Calculated properties

Crystal; Symmetry; Theory; Permittivity at 633 nm (ε1); Permittivity at 633 nm (ε2)
Ti2Nb3Mo4; P-3m1; r2SCAN; -2.8; 26
orthorhombic AsTe₅; Cmmm; r2SCAN+rVV10; -28; 15
Sr2NiPt3Si4; P-4m2; r2SCAN; -8.2; 13
Sr2RhZn3; Pmm2; r2SCAN; -8.1; 13
tetragonal Sr₂Ag₃Zn₄In; P4̄m2; r2SCAN; -19; 13
tetragonal NbIr₃In₂; P4/mmm; r2SCAN; 0.73; 18
monoclinic Sc₆Sn₂BiTe₃; C2/m; r2SCAN+rVV10; 5.2; 13
Y2Pd6Ge; P-3m1; r2SCAN; 2.7; 21
Ca2PdZn2P3; P63/mmc; r2SCAN; 11; 5.1
SrMg5Ga2; Immm; r2SCAN; -8.7; 28
orthorhombic Ca₅IrAu₂; Pbam; r2SCAN; -4.9; 12
tetragonal Ni₆IrPt; P4/mmm; r2SCAN; -14; 27
tetragonal Ce₄PaO₁₀; I4/mmm; r2SCAN; 6.6; 0.02
L12 HfPt3; Pm-3m; r2SCAN; 12; 47
rhombohedral YSc₂S; R3m; r2SCAN; -3.5; 16
MnFeNiSi; F-43m; r2SCAN; 8.7; 25
tetragonal Zr₂Ta₂Ru; I4/mmm; r2SCAN; 0.42; 24
rhombohedral Ni₃AgSb₈; R3̄; r2SCAN; -4.2; 38
Sc4Ru3Ir; I4/mmm; r2SCAN; 4.2; 10
tetragonal ordered SrIn₁.₅Ga₂.₅; P4̄m2; r2SCAN; -2.7; 26
Pt5Cu4Ga; P4/mmm; r2SCAN; -6.1; 16
monoclinic Ca₂Pd₃Si₂; C2/m; r2SCAN; -4.1; 11
tetragonal VAgAu₂; P4/mmm; r2SCAN; -9.0; 23
tetragonal LaNiCuGa₂; P4/nmm; r2SCAN; -6.6; 13